Simulation summary

GGA-PBEsol gives the band of the O-H stretch of OH bonded to Hf (one mode per cell) at the reacting site before the step O-H* + SiMe3(NMe2) → O-SiMe3* + HNMe2 on hydroxylated (-111) surface of monoclinic HfO2 with 2.3 terminal OH/nm² and 2.3 bridging OH/nm² (1.3 nm² per periodic cell) (remark: not checked against measurements) an IR intensity per cell with the field normal to the surface of 10 km/mol.
r²SCAN+rVV10 gives the band of the bend of OH bonded to Si (mixed with the Si-O stretch of OH bonded to Si; motion of the slab's own bonds; the lower in wavenumber of 2 such; one mode per cell) at the reacting site before the step Hf-O-H* + ZnEt2 → Hf-O-ZnEt* + C2H6 (earlier: HfCl4 binds at O-H and loses Cl as HCl, then H2O replaces the grafted group's Cl with OH, releasing HCl (three times)) on α-cristobalite SiO2(101) with 4.9 single silanols per nm² (1.6 nm² cell) (remark: not checked against measurements) an IR intensity per cell with the field normal to the surface of 81 km/mol.
rev-vdW-DF2 gives the band of the N-H stretch of hydrogen-bonded NH2 bonded to Hf and Si (one mode per cell) at the reacting site before the step N-HfCl3* + N2H4 → N-HfCl2(NHNH2)* + HCl (earlier: HfCl4 binds at N-H and loses Cl as HCl) on β-Si3N4(0001) with 6.0 NH2/nm² and 6.0 NH/nm² (1.5 nm² per periodic cell) (remark: not checked against measurements) an IR intensity per cell with the field normal to the surface of 29 km/mol.
r²SCAN+rVV10 gives the band of the symmetric Ru-Si stretch of SiH bonded to three Ru (mixed with the wag of H bonded to Ru and Si; one mode per cell) at the reacting site before the step Cl* + SiH3* → SiH3Cl (earlier: SiH3Cl dissociates at its bond to Cl) on bare Ru(0001) (1.0 nm² cell) (remark: not checked against measurements) an IR intensity per cell with the field normal to the surface of 1.8 km/mol.
GGA-PBEsol gives the band of the bend of SiH bonded to three Si (4 modes per cell) beside the reacting site before the step SiH2Cl2(g) → SiH2Cl* + Cl* (at two bonded surface atoms (bare Si and bare Si)) on otherwise H-covered Si(110) (1.3 nm² cell) (remark: not checked against measurements; rough, from few k-points) a total in-plane IR intensity per cell (both components added) of 1100 km/mol.
rev-vdW-DF2 predicts that the band of the umbrella of CH3 bonded to C (mixed with the wag of CH2 bonded to C and N; 2 modes per cell) at the reacting site before the step O-H* + O-SiH2(NEt2)* → (O)2SiH2* + HNEt2 (earlier: SiH2(NEt2)2 binds at O-H and loses NEt2 as HNEt2) on a-InGaZnO4 (6.9 OH/nm²) (1.2 nm² per periodic cell) (remark: not checked against measurements; one small patch, and a learned potential made the glass) has an IR intensity per cell with the field normal to the surface of 1.9 km/mol.
rev-vdW-DF2 gives the band of the Hf-O stretch of O bonded to C and Hf (mixed with the motion of the slab's own bonds; skeletal bend at Al bonded to six O; 2 modes per cell) at the reacting site after the step O-H* + Hf(OMe)4 → O-Hf(OMe)3* + MeOH on hydroxylated α-Al2O3(0001), with 15.3 bridging OH per nm² (1.4 nm² cell) (remark: not checked against measurements; the product may have lower forms; less sure, as it couples to atoms that were held) an IR intensity per cell with the field normal to the surface of 21 km/mol.
GGA-PBEsol gives the band of the Mo-O stretch of O bonded to C and three Mo (mixed with the skeletal bend at Mo bonded to 10 Mo and O; the lower in wavenumber of 2 such; one mode per cell) at the reacting site before the step OMe* + H* → MeOH (earlier: MeOH dissociates at a bond to H) on bare Mo(110) (1.1 nm² cell) (remark: not checked against measurements) an IR intensity per cell with the field normal to the surface of 0.1 km/mol.